DFT results

compound  case  method  remark  result
Hf(OEt)4 adsorbed on amorphous SiO2 with 4.1 OH per nm²  coverage 0.34 per nm², reacted: split into HfC6H15O3 (on O) and C2H5O (on Si), 1 Hf-O bond opened  rev-vdW-DF2//r²SCAN+rVV10  the same calculation in r2SCAN+rVV10 missed its lab check; one small patch, and a learned potential made the glass; counts from the monomer, though the vapour can be largely dimers; the surface is metastable, as it has a lower form; other products may be lower  adsorption energy with surface reaction, referenced to the gas-phase molecule (exothermic negative) -1.68 eV
the gas-phase reaction PI3 → PI2 + I  -  a collision-limit estimate on ωB97M(2)//PBE0-D3(BJ)  not checked against measurements  upper bound on log10(k∞/s⁻¹) at 200 °C -3.1; upper bound on log10(k∞/s⁻¹) at 300 °C 0.4; upper bound on log10(k∞/s⁻¹) at 400 °C 2.8
NH2- and NH-covered beta-phase Si3N4(0001) (6.0 and 6.0 per nm², respectively)  N atom (in C7H14HfN3; bonded to 2 C and Hf; accepting an H bond from N) of the adsorbed product of the step N-Hf(C5H5)(NMe2)2* + N2H4 → N-Hf(C5H5)(NMe2)(NHNH2)* + HNMe2 (earlier: HfCp(NMe2)3 binds at N-H and loses NMe2 as HNMe2), θ = 0.67 nm⁻²  r²SCAN ΔSCF on r²SCAN+rVV10 geometries  its lab check passed, but had no case like this; the product may have lower forms  E_B(N 1s) (adsorbate-free surface E_vac = 0, calibrated to one experimental line) 401.65 eV; XPS chemical shift of N 1s from the substrate component 1.23 eV; N 1s XPS shift due to initial-state effects, measured from the substrate's own peak 0.91 eV; final-state relaxation term in BE(N 1s) − BE(substrate N 1s) 0.32 eV
clean 2×1-reconstructed Si(001) surface  band of the wag of SiH2 bonded to two Ge (one mode per cell) at the reacting site after the step SiH2(g) → SiH2* (at neighbouring atoms of two dimers in one row (bare Ge and bare Ge)), simulation cell of 2.4 nm²  rev-vdW-DF2  the product may have lower forms  wave number (harmonic) 602 cm-1